Computed values

| Crystal | Space group | Case | Method | Depth of the HSE06 conduction band minimum below the vacuum level [eV] | HSE06 depth of the valence band maximum below the vacuum level [eV] |
|---|---|---|---|---|---|
| BaLa7Mg5Nb3O24 | P1 | (210) surface | HSE06, as a correction to r2SCAN | 2.06 | 6.90 |